When a Ge-for-N substitution in wurtzite AlN (charge +2, spin 3/2, about C3v symmetry, nucleus: Ge with 4 Al at 2.40 to 2.44 Å, part of the defect and with the most spin) is calculated with DD-PBE0 on HSE06 geometries (remark: the isotropic part lacks core polarization), the isotropic hyperfine coupling A_iso of the ⁷³Ge nucleus is 7.38 MHz and the ⁷³Ge dipolar hyperfine constant T (A∥ = a_iso + 2T) is 0.33 MHz. We ran PBEsol on HSE06 geometries on interstitial H next to interstitial O in zinc-blende SiGe (F-43m) (an ordered alloy, charge 0, spin 1/2, about Cs symmetry, nucleus: Ge with 4 Si at 2.40 Å, 3.85 Å from the atom with the most spin) (remark: this charge is never the stable one; the isotropic part lacks core polarization) and found that its isotropic hyperfine coupling A_iso of the ⁷³Ge nucleus is -17.6 MHz and its ⁷³Ge dipolar hyperfine constant T (A∥ = a_iso + 2T) is -2.26 MHz. We ran DD-PBE0 on HSE06 geometries on Ge on Si's site next to interstitial H in 4H-SiC (P63mc) (4H polytype, charge 0, spin 1/2, on the quasi-cubic site of Si, about Cs symmetry, nucleus: Ge with 4 C at 1.95 to 1.96 Å, part of the defect, 2.5 Å from the atom with the most spin) (remark: this charge is never the stable one; the isotropic part lacks core polarization) and found that its isotropic hyperfine coupling A_iso of the ⁷³Ge nucleus is -5.90 MHz and its ⁷³Ge dipolar hyperfine constant T (A∥ = a_iso + 2T) is -0.40 MHz. We ran r2SCAN on HSE06 geometries on substitutional Ge next to a Si interstitial in diamond cubic Si (Fd-3m) (charge -1, spin 1/2, about Cs symmetry, nucleus: Ge with 4 Si at 2.34 to 2.53 Å, part of the defect and with the most spin) (remark: probably depends on the cell's size; sensitive to the k-mesh; the isotropic part lacks core polarization) and found that its isotropic hyperfine coupling A_iso of the ⁷³Ge nucleus is -0.33 MHz and its ⁷³Ge dipolar hyperfine constant T (A∥ = a_iso + 2T) is -7.07 MHz. We ran r2SCAN on HSE06 geometries on a Ge-for-Al substitution next to an Al vacancy in α-Al2O3 (charge -1, spin 1/2, about C1 symmetry, nucleus: Ge with 6 O at 1.84 to 1.95 Å, part of the defect, 5.46 Å from the atom with the most spin) (remark: the isotropic part lacks core polarization) and found that its isotropic hyperfine coupling A_iso of the ⁷³Ge nucleus is 0.19 MHz and its ⁷³Ge dipolar hyperfine constant T (A∥ = a_iso + 2T) is -0.01 MHz. When the B–vacancy pair in diamond-cubic Ge (at the measured lattice, charge 0, spin 1/2, about Cs symmetry, nucleus: Ge with 4 Ge at 2.45 to 2.46 Å, 4.09 Å from the atom with the most spin) is calculated with r2SCAN on HSE06 geometries (remark: sensitive to the k-mesh; rough, as it's sensitive to the k-mesh; the isotropic part lacks core polarization), the isotropic hyperfine coupling A_iso of the ⁷³Ge nucleus is -14.5 MHz and the ⁷³Ge dipolar hyperfine constant T (A∥ = a_iso + 2T) is -2.10 MHz. When a Ge vacancy in tetragonal GeO2 (charge -2, spin 1, about Ci symmetry, nucleus: Ge with 6 O at 1.77 to 1.95 Å, 3.5 Å from the atom with the most spin, mean of 2 alike) is calculated with r2SCAN on HSE06 geometries (remark: the isotropic part lacks core polarization), the isotropic hyperfine coupling A_iso of the ⁷³Ge nucleus is 1.08 MHz and the ⁷³Ge dipolar hyperfine constant T (A∥ = a_iso + 2T) is -0.03 MHz. When a Ge-for-Si substitution next to a N-for-O substitution in alpha-quartz SiO2 (P3221) (charge 0, spin 1/2, about C1 symmetry, nucleus: Ge with 3 O at 1.73 Å and 1 N at 1.80 Å, part of the defect, 1.8 Å from the atom with the most spin) is calculated with PBEsol on HSE06 geometries (remark: the isotropic part lacks core polarization), the isotropic hyperfine coupling A_iso of the ⁷³Ge nucleus is 21.8 MHz and the ⁷³Ge dipolar hyperfine constant T (A∥ = a_iso + 2T) is -0.60 MHz.